## InMnSr2Te5 in Cmc2_1, #36
r2SCAN+rVV10 results
centroid of the occupied Te 5s PDOS (E_F = 0): -10.61 eV
number of 5p electrons per tellurium atom in filled states: 4.8
centroid of the occupied Te 5p PDOS (E_F = 0): -2.09 eV

## Nb2PdS4Se2 in C2/m, #12
r2SCAN+rVV10 results
centroid of the occupied S 3p PDOS (E_F = 0): -3.46 eV